Computed values

We ran PBE0-D3(BJ) on the gas-phase reaction P(OSiMe3)3 → P(OSiMe3)2 + OSiMe3 and found that its r(P-O), leaving ligand, reactant geometry is 1.632 Å, its summed Wiberg-Mayer bond order to the departing ligand is 0.80, its relaxed force constant of the dissociating bond is 382 N/m, its q_Bader(leaving ligand) in the reactant is -0.77 e and its vertical bond dissociation energy, electronic energy only is 452 kJ/mol.

When I on C's site in 3C-SiC [F-43m] (charge +3, no free-carrier scattering, 1e20 defects/cm³) is calculated with PBEsol (partly with r2SCAN force constants) + T-matrix and Boltzmann transport (remark: the same calculation in r2SCAN missed its lab check on dopants that give free carriers; the defect's scattering is probably a little low; may not be converged in the phonon mesh; from a small supercell, whose images affect the defect strongly), the lattice thermal conductivity κ_L at 300 K including only the force-constant perturbation of the defect is 269 W/mK.

When the isolated neutral P–Ti diatomic system (lowest-energy electronic solution found, vs. two non-interacting atoms) is calculated with scalar-relativistic MP2 (remark: not checked against measurements; less sure, as one determinant describes the pair poorly), the E_int at R = 1.6 Å is 2.301 eV and the E_int at R = 2 Å is -1.175 eV.

When the gas-phase dissociative electron attachment e⁻ + Ru(acac)2(CO)2 → Ru(acac)2(CO)⁻ + CO (acac: acetylacetonato) is calculated with B2GP-PLYP-D3(BJ)//ωB97X-D3(BJ) (remark: not checked against measurements), the 0 K thermochemical limit for the reaction is 0.61 eV.